Computed values

crystal, symmetry, system, method, remark, result
MgS4Ta2, No. 44, P = 12 GPa, r²SCAN, -, volume 17 Å³/atom
ordered CdSnS0.5Te1.5, No. 99, in the Pb2Sn2STe3 lattice, LAK, doubtful, extinction coefficient at 589 nm 2.007
ordered Ba0.5Sr0.5Al2S4, No. 21, "(100) biaxial strain, ε = +2%", PBEsol, -, "energy relative to the unstrained cell 4.376 meV/atom; mean in-plane stress, positive in tension 1.378 GPa"
AsAuCa, No. 187, -, MACE-MPA-0 (machine-learned potential), -, volume 23 Å³/atom